DFT results

(101) face of alpha-cristobalite SiO2 carrying 4.9 hydroxyls per square nanometre as single silanols, O atom (in C12H15HfO; bonded to H and Hf; accepting 2 H bonds from O) of the adsorbed product of the step O-Hf(MeCp)2(OMe)* + H2O + H2O → O-Hf(MeCp)2(OH)* + MeOH + H2O (earlier: Hf(MeCp)2Me(OMe) binds at O-H and loses Me as CH4), adsorption density 0.61 nm⁻²
functional: r²SCAN+rVV10
remark: the product may have lower forms
d(O–H): 0.96 Å
d(O–Hf): 2.04 Å
minimum H-to-acceptor distance in H-bonds accepted from oxygen donors: 1.74 Å
vertical distance above the highest heavy atom of the adsorbate-free surface: 1.4 Å

bare (001) surface of monoclinic HfO2, surface O atom (bonded to H and 2 Hf; donating an H bond to O; level with the adsorbate-free surface's top heavy atom) beside reacted MeOH (split into CH3O (on Hf) and H (on O)), adsorption density 0.95 nm⁻²
functional: r²SCAN+rVV10
remark: the surface is metastable, as it has a lower form; other products may be lower
d(O–H): 0.97 Å
smallest bonded O–Hf distance: 2.07 Å
length of the longest oxygen–hafnium bond: 2.20 Å
donated H-bond length (H···O): 1.97 Å